First-principles data

Within r²SCAN, hexagonal TmZn3P3 in No. 194 is found to have a nearest-neighbour Zn–P distance of 2.28 angstrom and a nearest-neighbour Tm–P distance of 2.80 angstrom.
tetragonal CoVSe2 in No. 115 was studied in r2SCAN+rVV10, where its nearest-neighbour Co–Se distance equals 2.42 angstrom and its nearest-neighbour V–Se distance equals 2.42 angstrom.
Ba2Mg3Bi4 in Cmce was studied in r2SCAN+rVV10, where its nearest-neighbour Mg–Bi distance equals 2.93 angstrom and its nearest-neighbour Ba–Bi distance equals 3.56 angstrom.
orthorhombic Mg6PdPt5 in No. 65 was studied in r²SCAN, where its nearest-neighbour Mg–Pd distance equals 2.73 angstrom and its nearest-neighbour Mg–Pt distance equals 2.73 angstrom.
Within r²SCAN, tetragonal BaYMn2S5 in No. 123 is found to have a nearest-neighbour Mn–S distance of 2.35 angstrom, a nearest-neighbour Y–S distance of 2.89 angstrom and a nearest-neighbour Ba–S distance of 3.31 angstrom.
Na2MgZnSb2 in Ibam was studied in r2SCAN+rVV10, where its nearest-neighbour Zn–Sb distance equals 2.78 angstrom, its nearest-neighbour Mg–Sb distance equals 2.85 angstrom and its nearest-neighbour Na–Sb distance equals 3.18 angstrom.
C13H17NOS in P-1 was studied in r2SCAN+rVV10, where its nearest-neighbour C–H distance equals 1.08 angstrom, its nearest-neighbour C–N distance equals 1.33 angstrom, its nearest-neighbour spacing d(C–C) equals 1.39 angstrom, its nearest-neighbour C–O distance equals 1.42 angstrom and its nearest-neighbour C–S distance equals 1.68 angstrom.
triclinic SnN7H16Se3 in No. 2 was studied in r2SCAN+rVV10, where its nearest-neighbour N–H distance equals 1.02 angstrom, its nearest-neighbour H–Se distance equals 2.33 angstrom and its nearest-neighbour Sn–Se distance equals 2.48 angstrom.